1. substitutional nitrogen impurity (N_O) in amorphous InGaZnO$_4$ prepared by melt quenching at 270 K/ps, O site with bonds of 1.87 Å to Ga, 2.03 and 2.05 Å to Zn and 2.26 Å to In before substitution: DFT-r2SCAN (remark: a learned potential made the glass; not checked against measurements, and a related check on crystals missed; the RPA puts such levels lower in energy; one site in one model) transition level below conduction band (+1/-1) 0.89 eV